Cs3Ag (#63), (310) surface plane
functional: DFT (r2SCAN)
remark: perhaps lowered by a distortion
γ_surf: 0.07 J m-2

K4SnO4 (#2)
functional: DFT (r2SCAN)
incompressibility: 38 GPa

Sc5Zr4TiCo5Ni5As10 (#160)
functional: DFT (r2SCAN)
net spin moment: 0.00 Bohr magnetons per atom

ZnB2O4 (I-4), temperature: 300
functional: DFT (r2SCAN)
κL along c at 300 K (r2SCAN-BTE): 29.08 W/m·K
κ_lat/α_linear (r2SCAN, 300 K): 7.19 MW/m

LiVS2 (P63/mmc)
functional: HSE06, on the structure from r2SCAN+rVV10
ε∞ (HSE06): 9.95

Li6La3Bi3Te4O24 (#214)
functional: DFT (r2SCAN)
calculated electronic band gap: 3.77 eV

K2ZnV2O7 (#113), temperature: 300
functional: hybrid DFT (HSE06)
lattice part of the thermal conductivity parallel to c at 300 K (Boltzmann transport theory, HSE06 hybrid DFT): 0.59 W/m·K

Ba2AuBi (Fm-3m)
functional: perturbation theory (r2SCAN)
ε∞ (AMSET input): 17.4

Mo4N3H (#194), (10-17) surface plane
functional: DFT-PBEsol
γ_surf: 2.54 J m-2

Y4Ga2O9 (#14)
functional: DFT (r2SCAN)
incompressibility: 135 GPa

ScTiN2 (#166)
functional: DFT-PBEsol
ρ_calc: 4.98 g cm⁻³
E_hull (compound itself excluded from the hull): -6 meV per atom
total DOS at the Fermi energy: 0.32 per eV per atom

Zn3Ga4N6 (#58)
functional: hybrid DFT (HSE06)
calculated electronic band gap: 1.76 eV

Tl3CuIn4Se8 (#4)
functional: r2SCAN+rVV10
ΔEf: -0.57 eV atom⁻¹

TiSn6O8 (#216), (110) surface plane
functional: DFT (r2SCAN)
γ_surf: 0.33 J m-2

ZnSnO2 (Pmn21)
functional: hybrid DFT (HSE06)
Nv*K* (electrons, HSE06): 2.2
minimum eigenvalue of the electron effective mass tensor at the HSE06 level: 0.48 m₀
HSE06 electron effective mass along the heaviest direction: 1.01 m₀
smallest HSE06-calculated vertical energy difference between the electron band and the next band near the CB edge: 1.04 eV
assured HSE06 conduction-band complexity factor: 2.2
assured m*_DOS,e (HSE06): 1.00 m₀

CdZnO2 (#156), (10-12) surface plane
functional: DFT (r2SCAN)
γ_surf: 0.79 J m-2

PtBe4Al (#187)
functional: DFT (r2SCAN)
electrical resistivity at 300 K: 64.9 μΩ-cm

Pb4NiS4 (P-43m)
functional: DFT (r2SCAN)
shear modulus of elasticity: 11 GPa
elastic modulus (E): 31 GPa

TiAuIn (#160)
functional: DFT (r2SCAN)
net spin moment: 0.00 Bohr magnetons per atom

delafossite CuGaO2 (#166), carriers: electrons
functional: a thermal average over PBEsol's bands (fitted to HSE06's)
n-type conductivity effective mass from HSE06 bands: 0.479 m₀

Cr2TiV2O10 (#7)
functional: r2SCAN+U
net spin moment: 0.00 Bohr magnetons per atom

Mn4Ga3Ge (I4/mmm)
functional: DFT (r2SCAN)
calculated electronic band gap: 0.00 eV

Mg3NiO4 (R-3m), temperature: 300
functional: r2SCAN+U
four-phonon contribution to the total scattering rate of heat-carrying phonons at 300 K (BTE, r2SCAN+U): 6.8 %
thermal-conductivity-weighted median phonon mean free path Λ50 at 300 K (Boltzmann transport, r2SCAN with Hubbard U): 27.5 nm
relative increase in r²SCAN+U κph at T = 300 K with isotope scattering switched off: 7.4 %

Hf3CN (#70), (012) surface plane
functional: DFT (r2SCAN)
work function Φ: 3.31 eV